First-principles data

* Al2SeS [P-6m2], -3.6% biaxial strain in the (0001) plane: PBE+D3(BJ) static dielectric constant 8.5
* Cs₂NaAlCl₆ [No. 225]: GGA-PBEsol static dielectric constant 7.3
* ZrOS (zirconium oxide sulfide) [No. 115]: GGA-PBEsol static dielectric constant 18.0
* InF₃ (indium trifluoride) [No. 164]: GGA-PBEsol static dielectric constant 9.8